According to DFT (r2SCAN), Ag4GeP10 (R3m, #160) has a shear modulus of 34.6 GPa, a Young's modulus of 89.0 GPa, a Poisson ratio of 0.28, a density of 4.57 g/cm³, a hydrostatic bulk modulus of 68.7 GPa and a universal anisotropy index of 0.89.